| crystal | symmetry | functional | result |
|---|---|---|---|
| Al₂InP₂As | I-4m2 | DFT-r2SCAN | calculated lowest direct bandgap 2.124 eV |
| Zn₄CdMgO₆ | P3m1 | DFT-r2SCAN | atomic volume 12.5 Å³ per atom |